Simulation summary

[PBEsol on r²SCAN+rVV10 geometries] unsupported 8-cation-layer (011) slab cleaved from ferroelectric o-Hf0.5Zr0.5O2 (Pca21), polar c axis, layer-by-layer Hf/Zr ordering, coverage of 2 H2O on each face with 1 H⁺ relocated from the positive to the negative face, both per 37 Å² (remark: not checked against measurements; rough, as the bare film leaves this phase): energy change from the bare film (per cell, taking up H2O, negative if favorable) = -4.896 eV
[LDA on r²SCAN+rVV10 geometries] unsupported 6-cation-layer (001) slab cleaved from ferroelectric o-HfO2 (Pca21), c as the polar axis, 1×2 slab, 1 O²⁻ removed from the negative side and placed on the positive side in each 52 Å² cell (remark: not checked against measurements; rough, as the bare film leaves this phase): energy change from the bare film (per pair of charges put on the faces, negative if favorable) = 2.692 eV
[one-shot HSE06 on r²SCAN+rVV10 orbitals and geometries] unsupported 8-cation-layer (011) slab cleaved from ferroelectric o-ZrO2 (Pca21), polar axis: c, biaxial strain: -1.5%, adsorbates per 37 Å² cell: 1 OH⁻ (positive face) + 1 H⁺ (negative face) (remark: not checked against measurements; rough, as the bare film leaves this phase): energy change from the bare film (per pair of charges put on the faces, taking up H2O, negative if favorable) = -0.482 eV